DFT results

Crystal; Space group; System; Method; Mean density of states in a window of roughly ±0.2 eV centred on E_F [states/eV per atom]
CaCd2GeSi; I4mm; at the lattice parameters of CaAg2GeSi; BLYP; 0.371